First-principles data

At the LAK + Landauer transport level, the Σ75 52.2° asymmetric (3 -4 0)/(2 -11 10) GB in fcc Cu with segregated S (lowest arrangement found, 4.17 solute atoms per nm²) (remark: the same calculation in r2SCAN missed its lab check on pure metals' clean boundaries; the solute changed the boundary's structure; a lower structure may exist) shows a solute-induced increase in specific grain boundary resistance of 0.485 fΩ m², a specific resistance of 0.687 fΩ m², a 1 − T̄ (T̄ = mean electron transmission probability) of 44.5 % and a Landauer conductance per unit area of 0.6475 ×10¹⁵ S/m².

According to LAK + Landauer transport, interstitial C solute at the 48.9° asymmetric Σ51 GB, (1 -4 0)/(-10 -2 7), in bcc Mo (site no. 10 of 123 in order of increasing energy from a machine-learning potential, 0.81 solutes per nm²) (remark: the same calculation in r2SCAN missed its lab check on pure metals' clean boundaries; the solute changed the boundary's structure) has a solute-induced increase in specific grain boundary resistance of -0.009 fΩ m², a specific resistance of 1.06 fΩ m², a ⟨R⟩ for electrons impinging from the (1 -4 0) grain of 56.3 %, a ⟨R⟩ for electrons impinging from the (-10 -2 7) grain of 54.2 % and a Landauer conductance per unit area of 0.5226 ×10¹⁵ S/m².

At the r2SCAN + Landauer transport level, Mo-decorated Σ5 (210)[001] symmetric tilt GB in face-centred cubic Rh (dopant on Rh site, 1.24 dopant atoms/nm²) (remark: this method missed its lab check on pure metals' clean boundaries; may not be converged) shows a solute-induced increase in specific grain boundary resistance of 0.049 fΩ m², a specific resistance of 0.358 fΩ m², a 1 − T̄ (T̄ = mean electron transmission probability) of 45.8 % and a Landauer conductance per unit area of 1.278 ×10¹⁵ S/m².

At the r2SCAN + Landauer transport level, chlorine replacing aluminum at a Σ9 (221)/[1-10] symmetrical tilt grain boundary in NiAl with the CsCl structure (solute concentration per unit boundary area: 4.06 nm⁻²) (remark: this method missed its lab check on pure metals' clean boundaries; a lower structure may exist; may not be converged) shows a solute-induced increase in specific grain boundary resistance of 0.41 fΩ m², a specific resistance of 1.53 fΩ m², a 1 − T̄ (T̄ = mean electron transmission probability) of 61.8 % and a Landauer conductance per unit area of 0.4044 ×10¹⁵ S/m².